Q: What does TPSS give for TiMo2Ir (F-43m) (on the lattice of TiMo2Al)?
A: The DOS near EF (about ±0.2 eV) is 0.836 states/eV per atom and the mean magnitude of the group velocity on the Fermi surface is 3.233 10⁵ m/s.